Calculated properties

## tetragonal CoCeGe$_{3}$ (#107)
LDA results
electronic density of states near the Fermi level (within about 0.2 eV): 1.434 states/eV per atom